Computed values

The reaction H* + H* → H2(g) (recombinative desorption) at two bonded surface atoms (Ga-H and N-H) on (10-10)-oriented GaN with an otherwise clean surface and +3.0% in-plane biaxial strain (lateral cell area of 1.40 nm²) was studied in r²SCAN+rVV10, where its Bader charge of the reacting Ga atom at the transition state equals 1.62 e and its Bader charge of the reacting N atom at the transition state equals -1.59 e.